We ran DFT (PBE) on Lu2FeNi3B4C2 (C222) and found that its density of states within about 0.4 eV of the Fermi level is 0.257 states/eV per atom.

We ran DFT (PBEsol) on substitutional iron on the titanium site (Fe(Ti)) in CN2Ti2Zr (No. 139) (1 out of 10) and found that its density of states within about 0.4 eV of the Fermi level is 0.362 states/eV per atom, its spin polarisation near the Fermi level is -7.01 %, its net spin moment of the cell is 3.257 μB and its largest spin moment on one atom is 2.921 μB.

We ran DFT (PBEsol) on PtSeTe (No. 156) (remark: doubtful) and found that its density of states within about 0.4 eV of the Fermi level is 0.332 states/eV per atom.

When a neutral C interstitial in hexagonal Ta5Si3 (P63/mcm) (32-atom cell) is calculated with r2SCAN meta-GGA, the density of states within about 0.4 eV of the Fermi level is 0.424 states/eV per atom.

When substitutional iodine on the tellurium site (I(Te)) (site 3 of 5) in Hf3S5Te5Zr2 (No. 156) (6.67% I-doped) is calculated with DFT-LDA, the density of states within about 0.4 eV of the Fermi level is 0.287 states/eV per atom.

We ran DFT (PBE) on substitutional nitrogen on the oxygen site (N(O)) (next to 1 Cu and 1 La) in CuLaO4Sr (No. 107) (25% N-doped) and found that its density of states within about 0.4 eV of the Fermi level is 0.492 states/eV per atom.

When substitutional tin on the aluminum site (Sn(Al)) (site 3 of 7) in Al6NbTa (No. 12) (4.17% Sn-doped) is calculated with DFT (PBE), the density of states within about 0.4 eV of the Fermi level is 0.187 states/eV per atom.

When substitutional iron on the manganese site (Fe(Mn)) in Cu3Au-type MnNi3 (1 out of 8) is calculated with DFT (PBEsol), the density of states within about 0.4 eV of the Fermi level is 0.994 states/eV per atom, the spin polarisation near the Fermi level is -3.01 %, the net spin moment of the cell is 39.65 μB and the largest spin moment on one atom is 3.266 μB.

When substitutional germanium on the antimony site (Ge(Sb)) in Sb2Ti (No. 140) (1 out of 16) is calculated with DFT (PBE), the density of states within about 0.4 eV of the Fermi level is 0.407 states/eV per atom.

We ran r2SCAN+D3(BJ) on substitutional antimony on the selenium site (Sb(Se)) (site 1 of 4) in Mo3NbS4Se4 (No. 6) (25% Sb-doped) and found that its density of states within about 0.4 eV of the Fermi level is 0.239 states/eV per atom.

We ran DFT (PBE) on CdP4Sb2Zn2 (No. 111) and found that its density of states within about 0.4 eV of the Fermi level is 0.211 states/eV per atom, its shear modulus (Hill average) is 9.84 GPa, its Young's modulus (Hill average) is 27.80 GPa and its highest zone-centre vibration of the computed cell is 288.4 cm⁻¹.

When Ag3PbSi2Y3 (No. 174) is calculated with DFT-LDA (remark: doubtful: the average over energy may be far from the value at the Fermi level itself, and can even change the other way), the density of states within about 0.4 eV of the Fermi level is 0.239 states/eV per atom.

When neutral antisite vanadium on the zirconium sublattice in MgCu2-type V2Zr (24-atom host supercell) is calculated with AM05, the density of states within about 0.4 eV of the Fermi level is 1.859 states/eV per atom.

We ran SCAN on C49 Si2Ti and found that its density of states within about 0.4 eV of the Fermi level is 0.260 states/eV per atom.

We ran DFT (PBE) on Ni2ScSi2 (No. 139) and found that its density of states within about 0.4 eV of the Fermi level is 0.644 states/eV per atom.

When a neutral silicon-site vacancy (V(Si)) in NiSi (No. 59) (32-atom host supercell) is calculated with r2SCAN+rVV10, the density of states within about 0.4 eV of the Fermi level is 0.210 states/eV per atom.